Computed values

a-Al2O3 with a surface OH coverage of 7.2 per nm², reaction O-H* + GaMe3 → O-GaMe2* + CH4 (GaMe3 = trimethylgallium) at a full inhibitor layer of aniline (bound by aniline + OH* → C6H6N* + H2O; 4.5 per nm²), slab cell with a surface area of 1.11 nm²
functional: r2SCAN+rVV10
remark: one patch of a glass that a learned potential made; the slab has a lower form
Bader net atomic charge of the reacting O at the saddle point: -1.58 e
Bader net atomic charge of the reacting H at the saddle point: 0.49 e
Bader net atomic charge of the reacting Ga at the saddle point: 1.41 e
Bader net atomic charge of the reacting C at the saddle point: -0.51 e

dried amorphous SiO2, with strained, exposed Si and 1.4 free OH per nm², reaction SiMe3(NMe2) → SiMe3* + NMe2* (opening one of the surface's Si-O bonds; SiMe3(NMe2) = (dimethylamino)trimethylsilane), 1.45 nm² cell
functional: r2SCAN+rVV10
remark: an unconfirmed saddle; one patch of a glass that a learned potential made; the slab has a lower form
Bader net atomic charge of the reacting O at the saddle point: -1.63 e
Bader net atomic charge of the reacting N at the saddle point: -1.58 e